Calculations on the reaction 1/2 [CoCl2]2(g) + 22/3 SiH2Cl2(g) → CoSi2(s) + 2/3 SiCl4(g) + 14/3 SiHCl3(g) + 5 H2(g) with ωB97M(2) with measured sublimation enthalpies and rev-vdW-DF2's formation energy of the solid (remark: the same calculation in ωB97M-V missed its lab check) yield an enthalpy change of the reaction at 298 K of -3.69 eV. Calculations on gaseous MoF5(hmds) (name: (bis(trimethylsilyl)amido)pentafluoromolybdenum) with G0W0@ωB97X-D3(BJ)//ωB97X-D3(BJ) (remark: not checked against measurements) yield a BE of occupied level 1 (levels counted from the highest, degeneracies grouped) of 10.6 eV, a BE of occupied level 2 (levels counted from the highest, degeneracies grouped) of 11.3 eV, a BE of occupied level 3 (levels counted from the highest, degeneracies grouped) of 11.6 eV, a BE of occupied level 4 (levels counted from the highest, degeneracies grouped) of 12.4 eV, a BE of occupied level 5 (levels counted from the highest, degeneracies grouped) of 12.7 eV and a BE of occupied level 6 (levels counted from the highest, degeneracies grouped) of 12.8 eV. Calculations on a Cl atom (bonded to N of the surface) of reacted Cl2 (split into Cl (on Al) and Cl (on N)) on clean AlN(101̄0) (surface concentration Γ = 1.08 nm⁻²) with r2SCAN on r2SCAN+rVV10 geometries (remark: other products may be lower; less sure, as electrons probably drifted into a level that the hole pulls down) yield a Cl Bader charge (core-hole state, incl. hole charge) of 0.28 e and a screening electrons gained by the adsorbate with the core hole (Bader count, which overstates charge transfer) of 0.54. Calculations on the gas-phase ion-pair formation e⁻ + BMe2(OSiMe3) → BMe(OSiMe3)⁺ + CH3⁻ + e⁻ with CCSD(T)//ωB97X-D3(BJ) (remark: not checked against measurements) yield a thermochemical threshold E_th(0 K) of 9.35 eV. Calculations on an In atom (bonded to 5 O; to 6 O without the defect; 3.15 Å from the defect) at an O vacancy (charge +2; the missing O was bonded to 4 In; nearest metals In at 2.1 Å, In at 2.4 Å, In at 2.6 Å, In at 3.1 Å and In at 3.1 Å) in amorphous indium zinc oxide with an atomic In:Zn ratio of 5:1 with HSE06 on r2SCAN geometries (remark: such values missed their lab check, which had only other elements; a learned potential made the glass) yield a ¹¹⁵In quadrupolar coupling constant C_Q of 358 MHz. Calculations on the reaction O-H* + AlMe2(OiPr) → O-AlMe(OiPr)* + CH4 (first ligand exchange) on hydroxylated wurtzite ZnO(0001) with 5.6×10¹⁴ cm⁻² bridging OH groups (1.08 nm² supercell) with HSE06-D3(BJ)//r2SCAN+rVV10 (remark: r2SCAN+rVV10 missed its lab check on barriers; the polar slab has an unscreened field) yield an activation energy referenced to an intermediate of 1.16 eV, an energy of the transition state above the separated reactants of -2.40 eV and a reverse barrier from an intermediate of 1.61 eV. Calculations on the gas-phase dissociative ionization e⁻ + CuCp(OH) → Cu(OH) + Cp⁺ + 2 e⁻ with CCSD(T)//ωB97X-D3(BJ) (remark: not checked against measurements) yield a thermochemical threshold E_th(0 K) of 10.65 eV. With CCSD(T)//ωB97X-D3(BJ), we obtain for Al(CH₃CH(CH₃)O)(CH₃)(OH)(g) + H₂O(g) → Al(CH₃CH(CH₃)O)(OH)₂(g) + CH₄(g) a heat of reaction ΔH at 298 K of -133.3 kJ mol⁻¹. With r²SCAN, we obtain for a Ga atom (bonded to 4 O; 3.46 Å from the defect) at an O vacancy (charge +2; the missing O was bonded to 1 In, 1 Ga and 1 Zn; nearest metals Zn at 1.8 Å, In at 2.3 Å, Ga at 2.5 Å, Ga at 3.5 Å and In at 4.0 Å) in a-InGaZnO₄ at a low density of 5.24 g/cm³ (remark: not checked against measurements; a learned potential made the glass; includes a lasting rearrangement of the glass; without the cell's charged background, about 0.2 eV higher per unit of positive charge; with the core hole its sign may differ) an initial-state contribution to the Ga 1s binding energy shift from the average over Ga atoms in the defect-free film of -0.32 eV and a Ga 1s binding energy shift without final-state effects, relative to the same atom in the absence of the defect of -0.10 eV. Calculations on Ni (Fm3̄m, No. 225) ([211] tensile deformation with full transverse and shear relaxation) with GGA-PBEsol yield a tensile modulus at low strain of 298 GPa. With PBEsol ΔSCF on r2SCAN geometries, we obtain for the Si-Cu pair (SiAs–CuGa) in zinc-blende GaAs (charge -1, atom: As with 1 Cu at 2.35 Å and 3 Ga at 2.43 to 2.46 Å, 2.4 Å from the defect) (remark: such values missed their lab check; one k-point can split like atoms by about 0.3 eV) a ΔE_B(As 3d) relative to the perfect crystal of -0.57 eV. With transition-state theory with Eckart tunneling on ωB97M-V//ωB97X-D3(BJ), we obtain for the gas-phase protolysis Ni(dmap)2 + N2H4 → Ni(NH2NH)(dmap) + Hdmap (Hdmap: 1-dimethylamino-2-propanol, dmap: 1-dimethylamino-2-propoxide) (remark: this method missed its lab check on rates; spin-contaminated; part of the path wasn't followed, so the barrier may be higher) a log10 of the ratio of reaction rate to collision rate at 100 °C in the high-pressure limit of -14.0, a log10 of the ratio of reaction rate to collision rate at 200 °C in the high-pressure limit of -12.1, a log10 of the ratio of reaction rate to collision rate at 300 °C in the high-pressure limit of -10.9 and a log10 of the ratio of reaction rate to collision rate at 400 °C in the high-pressure limit of -10.0.